Computed values

| compound | system | functional | remark | result |
|---|---|---|---|---|
| delta-Ni3Sb | geometry optimized at the r²SCAN level, axis convention a < c < b | r2SCAN + Boltzmann transport with a constant mean free path | not checked against measurements | transverse Lorentz-force magnetoresistance Δρ/ρ (mean over three axes, B × MFP = 100 T nm) 1.4 %; transverse Lorentz-force magnetoresistance Δρ/ρ (mean over three axes, B × MFP = 1000 T nm) 33 %; orbital Δρ∥/ρ0 averaged over three axes at Bℓ = 100 T·nm 0.90 %; orbital Δρ∥/ρ0 averaged over three axes at Bℓ = 1000 T·nm 18 % |
| amorphous indium gallium zinc oxide with an atomic ratio of In:Ga:Zn = 3:1:2 | O atom (bonded to 2 In and 1 Zn; 2.48 Å from the defect) at interstitial H (charge -1; as a hydroxyl; nearest metals Ga at 2.4 Å, In at 2.6 Å, Zn at 2.7 Å, In at 2.7 Å and In at 2.9 Å) | r2SCAN | not checked against measurements; a learned potential made the glass; metals trap two of the electrons, and in HSE06 such forms are almost never as stable as charge +1; includes a lasting rearrangement of the glass; without the cell's charged background, about 0.2 eV higher per unit of positive charge; with the core hole its sign may differ | O 1s binding energy shift in the initial-state approximation, relative to the O mean in the pristine film -0.32 eV; O 1s binding energy shift without final-state effects, relative to the same atom in the absence of the defect 0.00 eV |